Calculated properties

Formula & Symmetry & Functional & Largest atomic moment [μB] & Magnetisation [T] & Lead of parallel spins over the best other order [meV per magnetic atom] \\
\hline
CoInTeO5 & P21 & r²SCAN+U+rVV10 & 2.57 & 0.00 & -5 \\